Calculated properties

When monoclinic ordered Sn0.45Ge0.15Si0.4 in C2 is calculated with DFT-PBEsol (remark: doubtful: it relaxed to a cell whose proportions differ from the given one's by over 8%), the ΔEf is 0.12 eV/atom.